DFT results

Q: What does r2SCAN+rVV10 with HSE06 band edges give for S on O's site in Te4O9 (R-3) (site 18f at 0.03 0.18 0.9, in equilibrium with the phases into which the crystal would decompose) (remark: further charges may be stable)?
A: The formation energy with Fermi level at valence band top (charge +4) is 0.29 eV, the formation energy with Fermi level at valence band top (charge +3) is 1.84 eV, the formation energy with Fermi level at valence band top (charge +2) is 3.10 eV, the formation energy with Fermi level at valence band top (charge +1) is 4.36 eV and the formation energy with Fermi level at valence band top (charge 0) is 5.52 eV.

Q: What does r2SCAN meta-GGA give for the (100) surface of BaCu4S3 (Cmcm) (ending in BaCu4S3 over BaCu4S3, from the bulk band edges)?
A: The ionization energy is 3.89 eV.

Task: estimate the r2SCAN+rVV10 with HSE06 band edges result for a nitrogen substitutional on tellurium in Rb<sub>2</sub>TbScTe<sub>4</sub> (#10) (on the 2m position with fractional coordinates 0.24, 0, 0.7) (remark: 4f levels left out).
Answer: transition level above valence band (0/-1) 0.04 eV and transition level below conduction band (0/-1) 1.68 eV

Q: What does r2SCAN meta-GGA give for the ScPtZn<sub>2</sub>(0 2 1) surface (#59) (outermost layer PtZn, subsurface ScZn)?
A: The surface energy is 1.30 J/m2.

Q: What does HSE06 hybrid DFT give for the (010) surface of Tb3InS6 (Pnnm) (ending in Tb over S and S, from the bulk band edges) (remark: 4f levels left out)?
A: The electron affinity is 3.62 eV.

Q: What does HSE06 hybrid DFT give for the (111) surface of Sr2AlSbO6 (Fm-3m) (ending in half a plane of Al over SrO3, from the bulk band edges)?
A: The electron affinity is 1.33 eV.

Q: What does r2SCAN+U give for the CoGaCr<sub>2</sub>O<sub>6</sub>(11-20) surface (#146) (outermost layer O, subsurface 2 O, from the bulk band edges)?
A: The ionization energy is 6.52 eV.

Task: estimate the r2SCAN meta-GGA result for the Sc<sub>3</sub>Si(0 0 1) surface (#86) (outermost layer Sc (out of ScSi), subsurface Si (out of ScSi) and 2 Sc).
Answer: outer atoms move out from slab middle (Sc) -0.26 Å